Simulation summary

[HSE06 hybrid DFT] Hf3RuPd2, (110) film, about 9 Å thick, with Cu for the outermost Pd: electronic density of states near the Fermi level (within about 0.2 eV) = 0.611 states/eV per atom
[DFT (PBEsol)] MgPt2Al [P4/mmm], (110) surface, t_film = 6.1 Å: electronic density of states near the Fermi level (within about 0.2 eV) = 0.457 states/eV per atom
[r2SCAN+D3(BJ)] CaSc4Ga5 [P4/mmm], (110) surface, 4.8 Å film: electronic density of states near the Fermi level (within about 0.2 eV) = 0.598 states/eV per atom
[r2SCAN meta-GGA] SrAu2Al2 [P4/nmm]: electronic density of states near the Fermi level (within about 0.2 eV) = 0.408 states/eV per atom